crystal, symmetry, case, functional, calculated band gap [eV]
Ti8Pt9Ge8, #216, NM calculation, r2SCAN, 0.00